Simulation summary

Crystal & System & Method & Remark & Result \\
\hline
TMA on the clean GaN(10$\bar{1}$0) surface & 1.01 intact molecules per nm² & HSE06-D3//r²SCAN+rVV10 & not checked against measurements; partly dissociated, with a bond stretched by over 18%; counts from the monomer, though the vapour can be largely dimers; at best metastable, as a reacted form is lower in r2SCAN+rVV10 & adsorption energy, negative when adsorption is favourable -2.60 eV \\
NF3 adsorbed on AlN(0001), with NH2 on three in four of the top Al atoms and NH3 on the rest & coverage 1.00 per nm², intact & rev-vdW-DF2//r²SCAN+rVV10 & not checked against measurements; the slab has an unscreened polarization field & adsorption energy, negative when adsorption is favourable -0.14 eV \\
AlH3(N(CH3)3) adsorbed on Al-terminated θ-CuAl2(001) precovered with 15.7 Al per nm² & A = 1.46 nm² & rev-vdW-DF2 & this method missed its lab check on clean surfaces & surface binding energy of the adsorbate, E$_b$ (negative if bound) -1.10 eV; E$_{ads}$ − E$_{ads}$(clean surface), positive if weaker 0.65 eV \\
CO adsorbate on β-phase Si$_3$N$_4$(0001) with 6.0 F and 6.0 NH per nm² & 0.67 intact molecules per nm² & HSE06-D3//r²SCAN+rVV10 & not checked against measurements & adsorption energy, negative when adsorption is favourable -0.21 eV \\
Si-terminated C49-TiSi$_2$(021) slab (cell edges a < c < b) with adsorbed H$_2$ & - & RPBE//rev-vdW-DF2 & the same calculation in rev-vdW-DF2 missed its lab check & surface binding energy of the adsorbate, E$_b$ (negative if bound) 0.01 eV \\
SiBr3I adsorbed on Si-terminated ZrSi2(021) (axes c < a < b) & - & RPBE//rev-vdW-DF2 & the same calculation in rev-vdW-DF2 missed its lab check & surface binding energy of the adsorbate, E$_b$ (negative if bound) 0.14 eV; formation energy referenced to gas-phase HBr, SiH$_4$, HI and H$_2$ -2.41 eV \\
AlMe2(OiPr) adsorbed on fluorinated monoclinic HfO2(001), with 7.6 bridging F per nm² & 0.95 intact molecules per nm² & ωB97M-V//r²SCAN+rVV10 & not checked against measurements; one of several forms of this termination; counts from the monomer, though the vapour can be largely dimers; the surface is metastable, as it has a lower form & adsorption energy, negative when adsorption is favourable -3.03 eV \\
iPrOH adsorbed on bare θ-TaN(0001), ending in Ta & 1.12 intact molecules per nm² & vdW-DF2 & the same calculation in r2SCAN+rVV10 missed its lab check; the surface is metastable, as it has a lower form; at best metastable, as a reacted form is lower in r2SCAN+rVV10 & adsorption energy, negative when adsorption is favourable -0.93 eV \\
Zr(NMe2)4 adsorbed on Si(100)-(2×1), with one Cl on each dimer atom & 0.85 intact molecules per nm² & r²SCAN+rVV10 & not checked against measurements; the gap nearly closes, so it's sensitive to the cell and method; at best metastable, as a reacted form is lower in r2SCAN+rVV10 & adsorption energy, negative when adsorption is favourable -0.63 eV \\
Ni(CO)4 adsorbed on Ni/Si-terminated NiSi(010) (axes b < a < c) & - & RPBE//rev-vdW-DF2 & the same calculation in rev-vdW-DF2 missed its lab check & surface binding energy of the adsorbate, E$_b$ (negative if bound) 0.01 eV; ΔE$_{form}$ (ref. Ni(s), CH$_4$(g), H$_2$O(g), H$_2$(g)) 8.23 eV \\
acetic acid adsorbed on diamond(100)-(2×1), with one H on each dimer atom & 0.99 intact molecules per nm² & ωB97M-V//r²SCAN+rVV10 & not checked against measurements & adsorption energy, negative when adsorption is favourable -0.34 eV \\
SO$_2$ on hydroxylated monoclinic ZrO$_2$($\bar{1}$11) with 4.5 bridging OH per nm² & 0.75 intact molecules per nm² & r²SCAN+rVV10 & not checked against measurements; a bond of the surface opens & adsorption energy, negative when adsorption is favourable -1.87 eV \\
EtSH adsorbed on amorphous SiO2 with 4.1 Si-CH3 per nm² & coverage 0.69 per nm², intact & r²SCAN+rVV10 in VASP & not checked against measurements; one small patch, and a learned potential made the glass & adsorption energy, negative when adsorption is favourable -0.52 eV \\
atomic Br adsorbed on Mo/N-terminated β-Mo2N(001) & - & optB88-vdW//rev-vdW-DF2 & the same calculation in rev-vdW-DF2 missed its lab check & surface binding energy of the adsorbate, E$_b$ (negative if bound) -3.96 eV; reaction energy of formation from gaseous HBr and gaseous H$_2$ -2.33 eV \\
atomic O adsorbed on a free monolayer of h-BN & 0.74 adsorbates per nm² & HSE06-D3//r²SCAN+rVV10 & not checked against measurements & adsorption energy, negative when adsorption is favourable -1.46 eV; adsorption energy E$_{ads}$, with ½ E(O$_2$) as the adsorbate reference 1.25 eV \\
Si(CH$_3$)$_3$(N(C(CH$_3$)(NCH$_3$))(CH$_3$)) on Cu(111) & - & rev-vdW-DF2 & this method missed its lab check & surface binding energy of the adsorbate, E$_b$ (negative if bound) -0.97 eV; formation energy referenced to gas-phase CH$_4$, NH$_3$, SiH$_4$ and H$_2$ 3.97 eV \\